{"compound": "amorphous Al2O3 layer on beta-Ga2O3(-201)", "system": "Ga atom (bonded to 3 O at 1.93 to 2.13 Å; 1.5 Å from the defect's centre; 3.8 Å into the β-Ga2O3 from the interface) at an O vacancy (charge 0; 3.1 Å into the β-Ga2O3 from the interface) in a stack", "method": "DFT-HSE06", "remark": "one small model of the interface; the glass has partly ordered", "ground-state IAO charge of Ga [e]": 0.62}
{"compound": "pseudomorphic Al0.25Ga0.75N/GaN(0001)", "system": "Ga atom (bonded to 3 N at 1.97 to 2.10 Å and 1 Ga at 2.67 Å; 1.8 Å from the defect's centre; 3.9 Å into the GaN from the interface at the N face (000-1) of GaN) at an N vacancy (charge -1; 3.6 Å into the GaN from the interface at the N face (000-1) of GaN) in a stack", "method": "DFT-HSE06", "remark": "one small model of the interface; the alloy is an ordered stand-in", "ground-state IAO charge of Ga [e]": 0.55}